DFT results

Within r2SCAN+D3(BJ)-ATM, Al3V5 (I4/mmm, tetragonal) is found to have a volume of 14 Å³/atom.